Relaxed structures from a DFT study of an N vacancy near the interface of Al2SiO5 on GaN(0001)

They can include metastable forms and reference structures, such as a clean host or a free molecule. Learned potentials proposed many of the starting structures, and made any amorphous part.

A reaction's end (Al30Ga75H6N74O76Si15, charge +1), relaxed in r2SCAN under constraints:
276
Lattice="11.4785 0 0 -0.4415 11.47 0 0.5053 -0.5656 23.5528" pbc="T T T"
N 7.229 8.621 0.04
N 3.561 0.943 0.062
N 0.451 1.682 0.065
N 2.679 3.965 0.1
N 8.062 5.566 0.065
N 10.273 7.861 0.06
N 0.977 10.16 0.061
N 9.382 10.889 0.098
Ga 8.446 0.737 0.481
Ga 5.369 1.508 0.491
Ga 7.556 3.747 0.528
Ga 3.628 7.547 0.524
Ga 10.665 3.027 0.622
Ga 4.495 4.526 0.571
Ga 1.404 5.312 0.614
Ga 9.863 6.019 0.59
Ga 6.685 6.839 0.607
Ga 5.839 9.846 0.553
Ga 2.807 10.566 0.594
Ga 2.205 2.206 0.723
Ga 0.573 8.347 0.651
Ga 8.928 9.093 0.714
Ga -0.337 11.416 0.754
N 8.459 0.695 2.472
N 5.382 1.456 2.482
N 7.576 3.756 2.5
N 3.61 7.574 2.53
N 5.837 9.888 2.526
N 10.643 3.026 2.555
N 4.5 4.508 2.55
N 1.42 5.309 2.572
N 9.81 6.063 2.553
N 6.716 6.819 2.57
N 0.552 8.348 2.591
N 8.94 9.113 2.637
N 2.746 10.63 2.571
N 0.091 -0.035 2.694
N 2.24 2.202 2.672
Ga 8.881 2.482 3.142
Ga 6.707 0.192 3.154
Ga 3.629 0.942 3.183
Ga 5.823 3.24 3.151
Ga 2.741 4.012 3.169
Ga 11.128 4.798 3.183
Ga 8.037 5.535 3.161
Ga 4.941 6.301 3.151
Ga 1.881 7.072 3.217
Ga 10.264 7.826 3.22
Ga 7.146 8.599 3.185
Ga 4.073 9.348 3.169
Ga 0.989 10.13 3.226
Ga 9.34 10.909 3.204
Ga 0.44 1.794 3.378
N 6.748 0.163 5.123
N 8.916 2.453 5.103
N 5.844 3.232 5.121
N 2.782 4.028 5.144
N 11.154 4.768 5.133
N 8.051 5.522 5.126
N 4.96 6.309 5.118
N 7.14 8.581 5.144
N 4.072 9.351 5.143
N 3.687 0.922 5.156
N 1.891 7.036 5.169
N 10.267 7.818 5.178
N 0.999 10.059 5.186
N 9.332 10.852 5.165
Ga 10.752 2.917 5.616
H 1.074 1.174 5.705
Ga 8.492 0.694 5.795
Ga 5.47 1.442 5.775
Ga 7.619 3.737 5.756
Ga 4.572 4.555 5.773
Ga 1.429 5.263 5.795
Ga 9.818 6.014 5.768
Ga 6.717 6.792 5.762
Ga 3.653 7.566 5.797
Ga 0.573 8.261 5.827
Ga 8.882 9.035 5.799
Ga 5.832 9.858 5.79
Ga 2.772 10.6 5.833
Ga 2.692 2.34 5.931
Ga 11.017 10.986 5.958
H 1.54 0.726 6.174
N 10.743 2.93 7.632
N 8.512 0.668 7.739
N 5.399 1.453 7.723
N 7.623 3.717 7.709
N 4.524 4.505 7.724
N 1.453 5.261 7.737
N 9.846 6.013 7.709
N 6.716 6.784 7.713
N 3.654 7.553 7.743
N 5.834 9.858 7.743
N 11.554 -0.15 7.834
N 2.355 2.217 7.812
N 0.577 8.338 7.78
N 8.935 9.071 7.75
N 2.752 10.607 7.794
Ga 8.974 2.459 8.338
Ga 11.167 4.72 8.322
Ga 8.064 5.519 8.305
Ga 6.731 0.184 8.351
Ga 3.68 0.895 8.449
Ga 0.535 1.681 8.38
Ga 5.846 3.24 8.368
Ga 2.779 4.034 8.437
Ga 4.96 6.277 8.41
Ga 1.901 7.041 8.401
Ga 10.282 7.796 8.37
Ga 7.155 8.562 8.372
Ga 4.084 9.311 8.437
Ga 1.016 10.097 8.517
Ga 9.319 10.837 8.474
N 8.084 5.535 10.227
N 6.724 0.216 10.266
N 0.521 1.671 10.334
N 8.973 2.474 10.306
N 5.828 3.253 10.31
N 11.181 4.729 10.28
N 1.904 7.038 10.328
N 10.315 7.795 10.302
N 7.152 8.554 10.307
N 3.655 0.896 10.399
N 2.758 3.999 10.382
N 4.948 6.248 10.363
N 4.081 9.284 10.384
N 9.313 10.835 10.431
N 0.992 10.15 10.506
Ga 7.62 3.777 10.844
Ga 9.845 6.014 10.844
Ga 2.301 2.193 10.892
Ga 6.729 6.761 10.896
Ga 5.855 9.872 10.907
Ga 8.448 0.708 10.97
Ga 5.423 1.455 10.952
Ga 10.715 2.989 10.973
Ga 1.435 5.286 10.973
Ga 0.586 8.298 10.963
Ga 8.915 8.989 11.028
Ga 11.497 -0.079 11.061
Ga 4.522 4.499 11.069
Ga 3.648 7.508 11.125
Ga 2.832 10.569 11.141
H 9.026 8.608 12.5
O 6.026 10.37 12.604
O 2.241 2.082 12.745
O 7.59 3.82 12.689
O 9.802 5.662 12.688
O 6.84 6.388 12.678
O 8.365 1.088 12.83
O 5.468 1.813 12.802
O 0.964 8.165 12.765
O 11.101 0.368 12.901
O 11.112 3.146 12.871
O 4.17 4.152 12.925
O 1.183 5.442 12.865
O 3.57 7.055 12.896
O 3.325 10.388 12.896
Al 7.125 2.26 13.414
Al 0.627 1.773 13.521
Al 11.137 4.819 13.5
Al 8.202 5.423 13.502
Al 3.875 2.232 13.611
Al 2.152 6.646 13.802
Al 9.515 0.178 13.889
O 8.148 10.09 14.007
Si 6.459 10.082 14.094
Si 0.555 8.817 14.193
Al 6.356 7.035 14.286
O 1.335 10.204 14.437
Si 2.88 10.777 14.383
Si 4.28 4.757 14.461
O 10.495 8.885 14.476
O 3.47 0.876 14.628
O 8.134 7.026 14.612
O 5.947 8.647 14.603
O 8.784 4.466 14.863
O 5.564 5.592 14.855
Al 8.837 8.627 14.852
O 7.117 2.414 15.082
O 4.085 3.242 15.142
O 2.949 5.507 15.107
O 1.16 7.54 15.09
O 6.481 -0.279 15.157
O 0.796 1.741 15.192
O 11.204 5.246 15.271
O 9.737 0.76 15.464
O 3.557 10.27 15.847
Si 9.771 4.758 16.035
Al 0.094 6.763 16.442
O 8.614 9.227 16.421
Al 5.617 -0.368 16.649
Al 1.068 0.846 16.583
Si 6.681 2.45 16.578
O 5.315 1.531 16.841
Al 3.641 2.412 16.767
O 10.106 3.38 16.878
O 0.758 10.597 16.876
Al 9.497 1.368 17.012
O 1.765 3.523 16.996
Al 2.772 5.055 16.978
O 9.694 6.122 16.952
O 6.618 3.905 17.222
O 2.698 0.991 17.3
O 1.456 6.192 17.429
O 11.153 8.166 17.399
Al 2.658 10.648 17.392
O 7.781 1.617 17.527
Al 11.711 3.256 17.735
O 4.014 3.905 17.747
O 3.886 6.628 17.691
O 6.702 6.803 17.723
Si 8.14 9.71 17.832
O 6.528 10.141 17.754
O 11.308 1.402 17.893
Si 0.388 9.44 17.97
O 9.368 -0.273 18.227
Al 8.424 6.752 18.221
O 2.023 9.072 18.191
O 4.21 10.823 18.214
Al 2.407 7.343 18.447
Si 5.314 6.92 18.519
Al 5.567 4.103 18.592
O 8.434 8.458 18.832
O 11.309 4.115 19.198
Al 5.439 10.081 19.216
O 11.245 10.204 19.215
Al 10.746 0.154 19.257
O 8.81 5.325 19.267
O 4.958 8.321 19.282
Al 7.526 1.732 19.38
O 9.148 2.555 19.463
O 5.382 5.605 19.549
O 6.186 2.825 19.636
Si 9.739 4.106 19.672
O 7.085 0.081 19.953
O 2.062 6.978 20.051
O 10.671 0.908 20.907
O 5.339 10.039 21.085
O 1.743 -0.353 21.312
O 7.64 1.966 21.343
O 1.4 2.578 21.306
O 10.091 3.833 21.302
O 2.321 4.736 21.313
O 9.38 7.312 21.296
O 6.346 7.507 21.348
O 4.592 2.617 21.417
O 2.914 9.052 21.384
O 8.036 9.875 21.351
Al 9.416 2.151 21.523
Si 6.223 2.937 21.503
Al 0.446 4.246 21.541
O 6.684 4.48 21.498
Al 5.661 5.883 21.491
O 0.277 6.042 21.464
Si 2.41 6.366 21.492
O 4.044 6.691 21.505
Al 4.599 8.448 21.521
O 0.219 8.67 21.463
Si 6.745 10.818 21.475
Al 7.924 8.154 21.684
Al 0.817 1.002 21.76
Al 3.033 3.208 21.798
Si 1.507 9.611 21.829
Si 10.865 7.331 21.853
H 3.998 0.391 22.594
H 8.53 5.013 22.597
H 9.922 10.247 22.631
N 7.163 -0.331 23.256
N 9.447 1.943 23.419
N 6.298 2.7 23.416
N 2.304 6.538 23.37
N 11.682 4.189 23.496
N 5.463 5.725 23.527
N 4.619 8.752 23.498

A reaction's end (Al30Ga75H6N74O76Si15, charge +1), relaxed in r2SCAN:
276
Lattice="11.4785 0 0 -0.4415 11.47 0 0.5053 -0.5656 23.5528" pbc="T T T"
N 3.573 0.932 0.036
N 7.231 8.619 0.043
N 0.986 10.149 0.044
N 0.447 1.684 0.063
N 2.678 3.971 0.077
N 8.056 5.569 0.066
N 10.274 7.867 0.054
N 9.375 10.887 0.08
Ga 8.445 0.737 0.482
Ga 5.374 1.502 0.493
Ga 7.543 3.751 0.524
Ga 3.628 7.542 0.525
Ga 10.641 3.051 0.563
Ga 4.489 4.525 0.575
Ga 1.399 5.307 0.606
Ga 9.859 6.027 0.58
Ga 6.681 6.841 0.615
Ga 0.577 8.34 0.647
Ga 5.84 9.843 0.556
Ga 2.813 10.557 0.585
Ga 2.233 2.204 0.671
Ga 8.928 9.095 0.719
Ga -0.339 11.39 0.705
N 8.468 0.699 2.476
N 5.383 1.449 2.48
N 10.609 3.057 2.492
N 7.561 3.762 2.497
N 9.802 6.073 2.547
N 3.608 7.564 2.529
N 5.843 9.887 2.527
N 2.259 2.191 2.629
N 4.48 4.499 2.556
N 1.413 5.297 2.57
N 6.708 6.824 2.578
N 0.557 8.344 2.585
N 8.946 9.127 2.643
N 2.756 10.619 2.555
N 0.098 -0.057 2.654
Ga 0.438 1.788 3.064
Ga 8.867 2.491 3.132
Ga 6.712 0.189 3.162
Ga 3.638 0.918 3.192
Ga 5.81 3.234 3.153
Ga 2.727 3.996 3.195
Ga 11.116 4.809 3.172
Ga 8.03 5.54 3.163
Ga 4.934 6.29 3.163
Ga 1.88 7.063 3.222
Ga 10.268 7.835 3.221
Ga 7.154 8.604 3.198
Ga 4.081 9.336 3.172
Ga 1.01 10.119 3.232
Ga 9.352 10.92 3.228
H 0.048 2.17 4.674
N 6.764 0.165 5.128
N 8.871 2.475 5.1
N 5.817 3.221 5.118
N 11.128 4.81 5.128
N 8.042 5.529 5.127
N 4.944 6.268 5.127
N 4.097 9.325 5.141
N 3.7 0.883 5.152
N 2.706 3.912 5.167
N 1.887 7.017 5.172
N 10.276 7.843 5.174
N 7.179 8.596 5.155
N 1.038 10.047 5.181
N 9.441 10.928 5.186
Ga 10.565 3.092 5.731
Ga 8.512 0.692 5.8
H 1.125 1.127 5.774
Ga 5.45 1.434 5.781
Ga 7.563 3.755 5.761
Ga 4.502 4.496 5.776
Ga 1.429 5.241 5.8
Ga 9.797 6.069 5.773
Ga 6.707 6.799 5.763
Ga 3.653 7.547 5.799
Ga 0.579 8.28 5.832
Ga 8.938 9.105 5.802
Ga 5.848 9.855 5.792
Ga 2.793 10.579 5.832
Ga 2.489 2.147 5.923
Ga -0.277 11.202 5.944
N 8.521 0.67 7.744
N 5.403 1.445 7.728
N 10.734 2.937 7.656
N 7.616 3.719 7.712
N 4.514 4.495 7.725
N 1.45 5.251 7.742
N 9.843 6.021 7.713
N 6.714 6.785 7.713
N 3.655 7.545 7.744
N 5.841 9.855 7.744
N 2.353 2.19 7.847
N 0.584 8.333 7.785
N 8.944 9.079 7.752
N 2.764 10.595 7.796
N 11.58 -0.148 7.863
Ga 11.168 4.739 8.348
Ga 8.06 5.523 8.31
Ga 6.737 0.18 8.351
Ga 0.55 1.667 8.398
Ga 8.954 2.456 8.363
Ga 5.836 3.233 8.372
Ga 2.775 4.006 8.428
Ga 4.958 6.266 8.406
Ga 1.904 7.035 8.403
Ga 10.288 7.806 8.375
Ga 7.165 8.563 8.367
Ga 4.09 9.304 8.438
Ga 3.683 0.884 8.456
Ga 1.026 10.095 8.522
Ga 9.347 10.841 8.464
N 8.085 5.534 10.231
N 6.728 0.214 10.267
N 8.97 2.477 10.319
N 5.827 3.249 10.314
N 11.178 4.731 10.294
N 1.907 7.033 10.332
N 10.32 7.796 10.309
N 7.156 8.552 10.304
N 3.659 0.889 10.41
N 0.515 1.677 10.353
N 2.756 3.993 10.383
N 4.951 6.241 10.361
N 4.086 9.278 10.388
N 9.319 10.835 10.432
N 0.999 10.148 10.518
Ga 2.303 2.188 10.895
Ga 7.614 3.78 10.851
Ga 9.843 6.019 10.854
Ga 6.728 6.762 10.896
Ga 5.861 9.868 10.904
Ga 8.451 0.701 10.973
Ga 5.425 1.45 10.956
Ga 10.713 2.989 10.988
Ga 1.44 5.282 10.978
Ga 0.593 8.297 10.967
Ga 8.917 8.992 11.027
Ga 11.501 -0.081 11.066
Ga 4.518 4.495 11.067
Ga 3.653 7.502 11.125
Ga 2.838 10.564 11.149
H 9.013 8.603 12.499
O 6.033 10.369 12.601
O 7.59 3.822 12.697
O 9.801 5.663 12.697
O 6.842 6.389 12.679
O 8.367 1.088 12.832
O 5.47 1.812 12.807
O 2.243 2.081 12.751
O 0.977 8.162 12.771
O 11.104 0.367 12.909
O 11.109 3.148 12.884
O 4.17 4.15 12.927
O 1.184 5.441 12.87
O 3.577 7.048 12.898
O 3.332 10.387 12.906
Al 7.127 2.258 13.415
Al 0.629 1.774 13.526
Al 11.138 4.822 13.507
Al 8.201 5.424 13.509
Al 3.877 2.232 13.612
Al 2.153 6.65 13.8
Al 9.519 0.18 13.89
O 8.151 10.093 14.01
Si 6.462 10.084 14.092
Si 0.56 8.817 14.195
Al 6.354 7.038 14.284
O 1.339 10.205 14.445
Si 2.884 10.779 14.39
Si 4.279 4.76 14.461
O 10.499 8.881 14.471
O 3.474 0.878 14.638
O 8.132 7.028 14.615
O 5.947 8.651 14.603
Al 8.84 8.628 14.847
O 8.781 4.471 14.875
O 5.563 5.596 14.856
O 7.127 2.411 15.084
O 4.09 3.243 15.144
O 2.947 5.505 15.11
O 1.166 7.542 15.095
O 6.482 -0.276 15.155
O 0.801 1.748 15.197
O 11.201 5.253 15.278
O 9.74 0.767 15.463
O 3.561 10.273 15.855
Si 9.769 4.766 16.044
Al 0.096 6.769 16.441
O 8.62 9.225 16.419
Al 5.621 -0.372 16.648
Al 1.077 0.866 16.593
Si 6.689 2.453 16.577
O 5.325 1.53 16.842
Al 3.66 2.408 16.763
O 10.104 3.395 16.9
O 0.764 10.614 16.884
Al 9.5 1.364 17.014
O 1.75 3.532 17.012
Al 2.766 5.053 16.977
O 9.694 6.132 16.959
O 6.621 3.907 17.221
O 2.707 1.002 17.309
O 1.455 6.197 17.433
O 11.156 8.177 17.392
Al 2.662 10.656 17.398
O 7.787 1.62 17.529
O 4.014 3.905 17.743
O 3.886 6.633 17.693
O 6.701 6.808 17.722
O 6.529 10.14 17.747
Al 11.703 3.267 17.758
Si 8.142 9.71 17.827
O 11.305 1.41 17.902
Si 0.391 9.448 17.968
O 9.37 -0.273 18.221
Al 8.421 6.759 18.219
O 2.025 9.078 18.191
O 4.216 10.827 18.218
Al 2.408 7.348 18.444
Si 5.314 6.921 18.519
Al 5.566 4.104 18.588
O 8.433 8.463 18.832
O 11.305 4.114 19.235
Al 5.445 10.082 19.216
O 11.245 10.204 19.217
Al 10.745 0.153 19.256
O 8.801 5.33 19.267
O 4.964 8.322 19.289
Al 7.515 1.728 19.376
O 9.135 2.558 19.478
O 5.384 5.605 19.547
O 6.178 2.822 19.63
Si 9.721 4.112 19.684
O 7.092 0.071 19.944
O 2.065 6.991 20.05
O 10.664 0.909 20.903
O 5.344 10.04 21.087
O 1.742 -0.351 21.31
O 7.62 1.95 21.342
O 1.395 2.578 21.294
O 10.068 3.84 21.313
O 2.317 4.738 21.286
O 9.379 7.315 21.293
O 6.35 7.503 21.349
O 4.583 2.603 21.408
O 0.275 6.05 21.45
O 2.924 9.06 21.37
O 8.039 9.874 21.353
Al 9.398 2.151 21.508
Si 6.211 2.929 21.501
Al 0.436 4.254 21.501
O 6.677 4.471 21.496
Al 5.663 5.879 21.491
Si 2.412 6.366 21.484
O 4.046 6.687 21.502
Al 4.605 8.445 21.512
O 0.221 8.674 21.452
Si 6.749 10.819 21.475
Al 0.812 1.004 21.75
Al 7.924 8.153 21.687
Al 3.027 3.214 21.776
Si 10.865 7.337 21.845
Si 1.514 9.609 21.813
H 4.028 0.37 22.568
H 8.521 5.016 22.598
H 9.891 10.24 22.613
N 7.167 -0.334 23.258
N 9.429 1.942 23.402
N 6.288 2.698 23.416
N 2.305 6.532 23.364
N 11.68 4.204 23.467
N 5.463 5.721 23.528
N 4.624 8.745 23.492

A reaction's end (Al30Ga75H6N74O76Si15, charge +1), relaxed in r2SCAN:
276
Lattice="11.4785 0 0 -0.4415 11.47 0 0.5053 -0.5656 23.5528" pbc="T T T"
N 3.604 0.908 0.002
N 10.286 7.852 0.046
N 7.236 8.603 0.034
N 1.018 10.107 0.004
N 9.361 10.861 0.037
N 0.466 1.663 0.084
N 2.698 3.975 0.053
N 8.069 5.555 0.074
Ga 8.455 0.725 0.491
Ga 5.394 1.489 0.496
Ga 10.645 3.056 0.549
Ga 7.556 3.739 0.537
Ga 3.64 7.532 0.52
Ga 2.295 2.2 0.611
Ga 4.507 4.521 0.574
Ga 1.411 5.295 0.601
Ga 9.873 6.013 0.585
Ga 6.691 6.829 0.618
Ga 0.592 8.314 0.639
Ga 5.848 9.83 0.552
Ga 2.829 10.542 0.572
Ga -0.339 11.31 0.611
Ga 8.931 9.072 0.71
N 8.481 0.692 2.483
N 5.388 1.441 2.482
N 10.656 3.035 2.501
N 7.586 3.744 2.512
N 3.617 7.559 2.524
N 5.851 9.882 2.524
N 2.76 10.613 2.54
N -0.341 11.32 2.541
N 2.301 2.19 2.574
N 4.495 4.491 2.55
N 1.425 5.291 2.562
N 9.822 6.043 2.555
N 6.717 6.809 2.579
N 0.565 8.324 2.578
N 8.947 9.096 2.632
Ga 0.496 1.695 2.741
Ga 6.715 0.186 3.169
Ga 3.641 0.909 3.2
Ga 8.898 2.485 3.162
Ga 5.822 3.227 3.162
Ga 2.738 3.999 3.198
Ga 11.144 4.784 3.193
Ga 8.042 5.53 3.175
Ga 4.941 6.283 3.169
Ga 1.89 7.057 3.222
Ga 10.276 7.813 3.222
Ga 7.153 8.591 3.202
Ga 4.085 9.334 3.169
Ga 1.016 10.102 3.214
Ga 9.356 10.882 3.215
H 10.582 1.307 4.103
H 11.194 1.462 4.56
N 6.725 0.191 5.134
N 8.953 2.482 5.144
N 5.833 3.225 5.121
N 11.15 4.753 5.148
N 8.048 5.523 5.136
N 4.938 6.274 5.13
N 4.076 9.349 5.137
N 3.593 0.936 5.156
N 2.711 3.947 5.154
N 1.872 7.056 5.171
N 10.274 7.825 5.173
N 7.164 8.595 5.156
N 0.994 10.122 5.172
N 9.408 10.896 5.183
Ga 8.491 0.693 5.805
Ga 5.371 1.458 5.782
Ga 2.177 2.158 5.828
Ga 7.588 3.743 5.776
Ga 4.491 4.487 5.774
Ga 1.442 5.266 5.801
Ga 9.808 6.042 5.782
Ga 6.701 6.795 5.768
Ga 3.648 7.563 5.797
Ga 0.56 8.326 5.832
Ga 8.93 9.092 5.805
Ga 5.834 9.868 5.79
Ga 2.766 10.615 5.824
Ga 10.671 3.05 5.884
Ga -0.307 11.318 5.934
N 5.374 1.458 7.726
N 7.596 3.729 7.726
N 4.494 4.504 7.724
N 1.432 5.271 7.745
N 9.832 6.034 7.721
N 6.702 6.791 7.716
N 3.644 7.56 7.741
N 5.826 9.866 7.742
N 8.499 0.684 7.75
N 2.294 2.196 7.806
N 10.692 2.979 7.791
N 0.569 8.355 7.783
N 8.93 9.089 7.755
N 2.746 10.609 7.787
N 11.566 -0.109 7.855
Ga 6.709 0.193 8.348
Ga 8.048 5.532 8.319
Ga 3.637 0.916 8.422
Ga 0.527 1.693 8.441
Ga 8.916 2.467 8.405
Ga 5.813 3.244 8.371
Ga 2.749 4 8.405
Ga 11.157 4.777 8.395
Ga 4.941 6.274 8.404
Ga 1.893 7.053 8.4
Ga 10.274 7.821 8.378
Ga 7.15 8.573 8.366
Ga 4.072 9.321 8.433
Ga 1.007 10.119 8.512
Ga 9.33 10.856 8.459
N 8.073 5.545 10.242
N 6.707 0.224 10.267
N 5.81 3.263 10.315
N 11.165 4.755 10.332
N 1.895 7.049 10.331
N 10.306 7.81 10.312
N 7.141 8.563 10.303
N 3.635 0.908 10.391
N 0.496 1.688 10.389
N 8.941 2.486 10.354
N 2.737 4.002 10.372
N 4.936 6.254 10.361
N 4.068 9.294 10.384
N 9.304 10.849 10.429
N 0.981 10.163 10.511
Ga 5.401 1.462 10.946
Ga 2.288 2.202 10.903
Ga 7.59 3.795 10.868
Ga 9.825 6.04 10.876
Ga 6.713 6.774 10.9
Ga 5.843 9.879 10.9
Ga 8.429 0.706 10.984
Ga 10.691 3.004 11.006
Ga 1.434 5.297 10.984
Ga 0.581 8.312 10.964
Ga 8.901 9.007 11.024
Ga 11.484 -0.071 11.077
Ga 4.497 4.506 11.059
Ga 3.64 7.518 11.123
Ga 2.821 10.585 11.137
H 9.003 8.624 12.499
O 6.032 10.356 12.602
O 7.569 3.832 12.714
O 9.789 5.676 12.717
O 6.837 6.405 12.684
O 8.35 1.085 12.845
O 5.455 1.815 12.803
O 2.235 2.089 12.761
O 0.968 8.177 12.767
O 11.091 0.371 12.922
O 11.097 3.158 12.902
O 4.16 4.16 12.925
O 1.183 5.453 12.879
O 3.571 7.067 12.899
O 3.321 10.427 12.897
Al 7.111 2.26 13.417
Al 0.617 1.781 13.533
Al 11.135 4.834 13.512
Al 8.187 5.429 13.525
Al 3.867 2.239 13.614
Al 2.156 6.656 13.806
Al 9.508 0.184 13.899
O 8.145 10.093 14.023
Si 6.456 10.084 14.096
Si 0.557 8.825 14.194
Al 6.346 7.048 14.288
O 1.336 10.212 14.446
Si 2.878 10.794 14.389
Si 4.279 4.765 14.459
O 10.496 8.881 14.478
O 8.121 7.034 14.628
O 5.936 8.658 14.621
O 3.466 0.893 14.655
O 8.771 4.476 14.893
O 5.563 5.6 14.856
Al 8.838 8.629 14.856
O 7.123 2.41 15.085
O 4.093 3.25 15.145
O 2.949 5.511 15.113
O 1.166 7.55 15.095
O 6.478 -0.269 15.153
O 0.795 1.752 15.205
O 11.199 5.259 15.284
O 9.737 0.769 15.473
O 3.559 10.279 15.851
Si 9.769 4.771 16.053
Al 0.1 6.773 16.441
O 8.632 9.225 16.43
Al 5.621 -0.373 16.646
Al 1.078 0.865 16.595
Si 6.689 2.451 16.578
O 5.326 1.529 16.846
Al 3.662 2.403 16.758
O 10.108 3.402 16.913
O 0.765 10.613 16.885
Al 9.503 1.367 17.021
O 1.751 3.535 17.014
Al 2.77 5.052 16.978
O 9.697 6.136 16.967
O 6.623 3.905 17.223
O 2.706 1.002 17.317
O 1.46 6.198 17.431
O 11.16 8.175 17.4
Al 2.663 10.657 17.397
O 7.789 1.618 17.53
O 4.015 3.899 17.745
O 3.893 6.63 17.696
O 6.708 6.805 17.727
O 6.533 10.137 17.748
Al 11.709 3.267 17.763
Si 8.146 9.709 17.835
O 11.308 1.41 17.908
Si 0.395 9.447 17.97
O 9.372 -0.272 18.232
Al 8.427 6.758 18.224
O 2.029 9.078 18.192
O 4.219 10.821 18.218
Al 2.413 7.348 18.442
Si 5.321 6.914 18.522
Al 5.569 4.095 18.588
O 8.434 8.461 18.841
Al 5.45 10.078 19.215
O 11.252 10.206 19.22
Al 10.751 0.153 19.258
O 11.317 4.099 19.256
O 8.809 5.323 19.269
O 4.971 8.315 19.295
Al 7.523 1.72 19.374
O 9.144 2.548 19.478
O 5.391 5.595 19.547
O 6.19 2.817 19.631
Si 9.725 4.102 19.689
O 7.1 0.066 19.945
O 2.071 6.983 20.047
O 10.673 0.904 20.911
O 5.359 10.033 21.087
O 1.744 -0.366 21.316
O 7.631 1.939 21.345
O 1.409 2.561 21.298
O 10.067 3.83 21.318
O 2.325 4.724 21.257
O 9.389 7.305 21.288
O 6.361 7.49 21.338
O 2.95 9.062 21.322
O 8.05 9.864 21.347
O 4.598 2.582 21.406
O 0.281 6.033 21.441
O 0.237 8.652 21.43
Al 9.404 2.141 21.512
Si 6.224 2.918 21.501
Al 0.444 4.24 21.477
O 6.689 4.459 21.498
Al 5.675 5.868 21.491
Si 2.425 6.348 21.474
O 4.056 6.673 21.495
Al 4.621 8.432 21.49
Si 6.762 10.812 21.473
Al 7.932 8.142 21.678
Al 0.82 0.992 21.755
Al 3.044 3.209 21.754
Si 10.877 7.322 21.836
Si 1.536 9.582 21.78
H 4.081 0.335 22.532
H 8.535 4.998 22.606
H 9.818 10.211 22.572
N 7.183 -0.345 23.257
N 9.441 1.93 23.408
N 6.302 2.687 23.419
N 2.319 6.512 23.352
N 11.693 4.194 23.455
N 5.477 5.713 23.523
N 4.635 8.731 23.477
